crystal; space group; case; functional; DOS near E_F (about ±0.4 eV) [states/eV per atom]
tetragonal CaPt2AlGe; P4/nmm; neutral antisite Ge on the Al sublattice, 30-atom cell; r2SCAN; 0.499